Calculated properties

WC gives Au2CdGeS4 (#31) (remark: doubtful: it includes the strain energy of another functional's geometry) an enthalpy of formation of -0.18 eV per atom.
PBEsol predicts that BaIn3 (#221) has an enthalpy of formation of -0.29 eV per atom.
PET-OMat-S (machine-learned potential) gives RuNi4 (Immm) an enthalpy of formation of 0.07 eV per atom.
PBEsol gives KRb2Ag3O6 (#12) (33% unlike-species pairs, C2/m ordering) an enthalpy of formation of -0.73 eV per atom.
r²SCAN gives CoAu5Ga2Bi2 (#156) (remark: doubtful: it includes the strain energy of another functional's geometry) an enthalpy of formation of 0.09 eV per atom.
PBEsol predicts that Sr2YScPd4Zn4 (C2/m) has an enthalpy of formation of -0.60 eV per atom.
HSE06 gives NiAgCu2 (#10) (remark: doubtful: it includes the strain energy of another functional's geometry) an enthalpy of formation of 0.19 eV per atom.
PET-OMat-S (machine-learned potential) gives ordered Sr0.5Ca0.5IrAl3 (#38) an enthalpy of formation of -0.51 eV per atom.
SevenNet-0 (machine-learned potential) predicts that BiAlF6 (#148) has an enthalpy of formation of -2.95 eV per atom.
r²SCAN gives ZrMoSi2C4 (P3m1) (P3m1 order with 30% unlike pairs) an enthalpy of formation of 0.06 eV per atom.
r²SCAN predicts that Cs4NiO4 (#12) has an enthalpy of formation of -1.21 eV per atom.
PET-MAD-S 1.6 (machine-learned potential) predicts that BaHfP2 (R-3m) has an enthalpy of formation of -1.35 eV per atom.
r²SCAN gives CaMgPH (#186) an enthalpy of formation of -0.93 eV per atom.
SevenNet-0 (machine-learned potential) predicts that Na2CdGeSe2Te2 (#42) has an enthalpy of formation of -0.60 eV per atom.
HSE06 gives CsScMgF6 (#149) (remark: doubtful: it includes the strain energy of another functional's geometry) an enthalpy of formation of -3.76 eV per atom.
PBEsol gives NbMoPtAl5 (#25) an enthalpy of formation of -0.47 eV per atom.